First-principles data

Task: estimate the r2SCAN+rVV10 result for HfCl4 adsorbed on a full inhibitor layer of (tert-butyl)(dimethylamino)dimethylsilane (bound by SiMe2(tBu)(NMe2) + H* → SiC6H15* + C2H7N; 2.1 per nm²) on amorphous SiO2 surface bearing 4.1 OH groups per nm² (1.45 nm² of surface per supercell) (remark: not checked against measurements; one patch of a glass that a learned potential made; the slab has a lower form).
Answer: molecular adsorption energy (negative if bound) -0.77 eV

Q: What does rev-vdW-DF2//r2SCAN+rVV10 give for tricarbonyl(cycloheptatriene)molybdenum adsorbed on a full inhibitor layer of trimethoxy(propyl)silane (bound by Si(nPr)(OMe)3 → SiC5H13O2* + CH3O*; 1.7 per nm²), less one molecule per cell, on clean TiN(100) (1.78 nm² of surface per supercell) (remark: not checked against measurements)?
A: The molecular adsorption energy (negative if bound) is -1.40 eV.

Task: estimate the rev-vdW-DF2//r2SCAN+rVV10 result for HfCl4 adsorbed on bare tetragonal W2N(001) (β-Mo2N structure type) (1.46 nm² of surface per supercell) (remark: not checked against measurements; its electronic state is in doubt; the slab has a lower form).
Answer: molecular adsorption energy (negative if bound) -4.01 eV

Task: estimate the RPBE//r2SCAN+rVV10 result for tetrakis(ethylmethylamido)hafnium adsorbed on Ru(0001) surface covered by disordered RuO2 with 3.8 OH/nm² (Ru native-oxide model) (1.57 nm² of surface per supercell) (remark: not checked against measurements; a lower, reacted state exists; includes a change of the surface's moments; includes a rearrangement of the surface; its electronic state is in doubt; one patch of a glass that a learned potential made).
Answer: molecular adsorption energy (negative if bound) 0.82 eV